First-principles data

## Mg2InNbN4 (Pmn21)
hybrid DFT (HSE06) results
high-frequency dielectric constant ε∞: 5.22
RI: 2.28
refractive index anisotropy (Δn): 0.182
R (below Eg): 0.153
electronic polarizability: 15.3 Å³ per formula unit